According to r²SCAN ΔSCF on HSE06 geometries, an O atom (bonded to 3 Si at 1.77 to 1.81 Å; 1.8 Å from the defect's centre; 3.7 Å into the amorphous SiO2 from the interface) at a Si dangling bond (backed by three O) (charge +1; 4.0 Å into the amorphous SiO2 from the interface) in a stack of SiO₂/Si₀.₇₅Ge₀.₂₅(110) strained to Si (remark: atoms' shifts narrowly missed their lab check; one small model of the interface; atoms move off their sites) has a core-level O 1s binding-energy shift (relative to the same atom without the defect) of 2.77 eV.

According to r²SCAN + transition-state theory with a kT/h prefactor, an O vacancy near the interface of amorphous Al2O3 on amorphous In3GaZn2O8 (1.3 Å into the amorphous In3GaZn2O8 from interface 1, total charge +2, reaction: H in the O vacancy + H on a nearby anion → the vacancy + H2) (remark: one path at one site in one model; not checked against measurements) has a log10 of the zero-point-corrected forward rate per second (at 125 °C) of -0.5, a log10 of the zero-point-corrected forward rate per second (at 400 °C) of 5.2, a log10 of the zero-point-corrected reverse rate per second (at 125 °C) of 3.1 and a log10 of the zero-point-corrected reverse rate per second (at 400 °C) of 7.4.